DFT results

r2SCAN+rVV10 run on CsBaInTe3 [No. 63] finished: cell volume per atom = 44 A^3/atom
r2SCAN+rVV10 run on Zn2GaSe3Br [No. 1] finished: cell volume per atom = 24 A^3/atom